compound  symmetry  method  remark  result
potassium tetrathiophosphate  Pnma, #62  r2SCAN+rVV10  -  calculated band gap 3.37 eV
LaPdZnSi₂  I4̄m2, #119  DFT-r2SCAN  -  wavelength (dip in reflectance) 570 nm; reflectance (dip in reflectance) 45 %
CaPd₂SiAs  I4mm, #107  DFT-r2SCAN  -  elastic constant (C11) 165 GPa; elastic constant (C12) 54.6 GPa; elastic constant (C13) 94.8 GPa; elastic constant (C33) 166 GPa; elastic constant (C44) 46.4 GPa; elastic constant (C66) 19.7 GPa
MnInVF₆  C2, #5  r2SCAN+U  -  magnetisation 0.54 T
Ca₂Ag₂Al  Immm, #71  DFT-r2SCAN  -  states at the Fermi level per eV per atom of its element (Ca 3d) 0.34; states at the Fermi level per eV per atom of its element (Ag 4d) 0.043; states at the Fermi level per eV per atom of its element (Al 3p) 0.74
CaYCuSeS2  Cmcm  DFT-HSE06  -  calculated least direct gap 2.17 eV; calculated band gap with spin-orbit coupling 2.07 eV
Mg₂Pd₂CuZn₅  P4/mbm, #127  DFT-r2SCAN  -  nearest neighbours (Pd–Zn) 2.50 Å; nearest neighbours (Mg–Pd) 2.58 Å; nearest neighbours (Cu–Zn) 2.66 Å
Ti6TaRh5  Immm  DFT-r2SCAN  -  reflectance (450 nm) 48 %; reflectance (550 nm) 62 %; reflectance (633 nm) 65 %; reflectance (650 nm) 65 %
ZnMnZrS4  Imma  DFT-r2SCAN  -  states at the Fermi level 0.062 per eV per atom
C4H4F3LiO6S  P21/c  r2SCAN+rVV10  -  electron mass (at 35° from the normal to the bc plane) 4.9 m_e; electron mass (along b) 6.0 m_e; electron mass (at 19° from [10−1]) 8.8 m_e
Tb2Al  Pnma  DFT-r2SCAN  -  volume 26.5 Å³/atom
LiFeMo₂O₈  P1̄, #2  r2SCAN+U  -  calculated band gap 2.81 eV
RbHgI6  C2/m  r2SCAN+rVV10  -  nearest neighbours (Hg–I) 2.63 Å; nearest neighbours (I–I) 3.02 Å; nearest neighbours (Rb–I) 3.64 Å
IrPdB  P2₁/m, #11  DFT-r2SCAN  metallic, and in good metals electrons carry most of the heat  bulk over shear modulus 3.85; longitudinal sound speed 4.60 km/s; transverse sound speed 2.02 km/s; mean sound speed 2.28 km/s; Debye temperature 293 K; minimum lattice thermal conductivity 0.89 W/(m K)
LaScTe2  R-3m  r2SCAN+rVV10  -  plasma frequency 4.50 eV; rms Fermi velocity 5.79 ×10⁵ m/s; resistivity times mean free path 15.0 ×10⁻¹⁶ Ω m²; lowest plasma frequency 4.41 eV; highest plasma frequency 4.68 eV; resistivity times mean free path along best axis 14.2 ×10⁻¹⁶ Ω m²
Sc₂Ir₅GeSi₂  P4/mbm, #127  DFT-r2SCAN  -  reflectance (450 nm) 43 %; reflectance (550 nm) 47 %; reflectance (633 nm) 52 %; reflectance (650 nm) 54 %